{"formula": "3C-SiC", "sg": "F-43m", "case": "Mg on C's site, neutral, Mg relaxed off the site, like an interstitial beside a vacancy, 1e20 defects/cm³", "xc": "r2SCAN + T-matrix and Boltzmann transport", "remark": "this method missed its lab check; may not be converged in the phonon mesh", "lattice thermal conductivity at 300 K with defect scattering from the mass difference only [W/m·K]": 452, "phonon thermal conductivity at 300 K with defect-induced force-constant changes but no mass difference [W/m·K]": 188}